First-principles data

## clean Mo(110) compared with amorphous SiO₂ with an OH density of 4.1 nm⁻², initial uptake of MoOF4 after the inhibitor aniline (100 Pa; a full layer wherever it stays), precursor gas at 10 Pa
transition-state theory on r²SCAN+rVV10 (no better than guessing on published processes) results
remark: this method missed its lab check on sticking probabilities; first steps on ideal surfaces, not a film's selectivity; one patch of a glass that a learned potential made; the limits are for a further step that takes 1 s or no time; the slab has a lower form; this approach missed its lab check on selectivity
lower limit of the common logarithm of the Mo(110)-to-SiO₂ uptake-rate ratio at 400 °C: -4.7
lower limit of the common logarithm of the Mo(110)-to-SiO₂ uptake-rate ratio at 550 °C: -3.8
upper limit of the log10 uptake-rate ratio Mo(110)/SiO₂ at 400 °C: 0.5
upper limit of the log10 uptake-rate ratio Mo(110)/SiO₂ at 550 °C: 0.6